formula & space group & theory & result & experimental value \\
\hline
RhAgBaF6 & P312 & DFT (r2SCAN) & effective mass of conduction electrons within the a–b plane 6.1 m0; electron effective mass along c 6.2 m0 & - \\
FeAs4 & C2221 & DFT (r2SCAN) & electron effective mass along a 0.92 m0; electron effective mass along c 1.1 m0; b-axis electron effective mass 1.4 m0 & - \\
SnMnLi2Cl6 & R3 & r2SCAN+U & effective mass of conduction electrons within the a–b plane 1.9 m0; electron effective mass along c 5.2 m0 & - \\
PbSe & P63mc & r2SCAN+rVV10 & effective mass of conduction electrons within the a–b plane 0.21 m0; electron effective mass along c 0.15 m0 & PbSe (Fm-3m): electron mass 0.3 m_e (average weighted mass); PbSe (NaCl-type, Fm-3m): electron mass 0.048 m_e (density-of-states) \\